Simulation summary

reaction Ru(CH2CHCHCH2)(PhEt)* → Ru(cyclo[C(CH2CH2)CHCHCHCHCH])(CH2CHCHCH2)* + H* on Ru(10-15) precovered with 1.2 PhEt per nm², 1.69 nm² cell, PhEt: ethylbenzene
functional: harmonic transition-state theory on optB88-vdW//rev-vdW-DF2
remark: the same calculation in rev-vdW-DF2 missed its lab check on clean surfaces' barriers; the barrier may be too high, as the path starts above the reactants' lowest state; may be too fast, as any rise to the separated fragments isn't counted
log10 of the reaction probability per collision from the gas (300 °C, if the layer doesn't block it): 0.0